With rev-vdW-DF2, we obtain for the reaction Al(N(CH3)2)2(acac)* → Al(N(CH3)2)2* + acac* on Al/Ru-terminated RuAl(110) (acac: acetylacetonate) a Al-O distance in the transition state (breaking bond) of 2.53 Å, a magnitude of the transition state's imaginary frequency (rigid slab) of 105 cm-1, a net Bader charge on the adsorbate in the transition state of -0.92 e and a zero-point correction to the forward barrier of -0.08 eV. Calculations on the reaction Al(acac)(CH3)* → Al(CH3)* + acac* on Al/Cu-terminated θ-CuAl2(101) (acac: acetylacetonate) with rev-vdW-DF2 (remark: a much lower path may exist; DFT didn't follow the whole path) yield a Al-O distance in the transition state (breaking bond) of 2.53 Å, a magnitude of the transition state's imaginary frequency (rigid slab) of 134 cm-1, a net Bader charge on the adsorbate in the transition state of -0.51 e and a zero-point correction to the forward barrier of -0.04 eV.